an extra Br atom in amorphous W2N, in one cell, at the highest saddle of the easiest endless path, with nearby atoms W 2.37, W 2.38, W 2.43, N 2.46, N 2.50, W 2.92, W 3.00 Å away by DFT-r2SCAN (remark: a learned potential made the glass) → net Bader charge of the bromine atom -0.52 e, approximate V̄_Br per atom 24.0 Å³, maximum host-atom displacement d_max (found for tungsten) 1.20 Å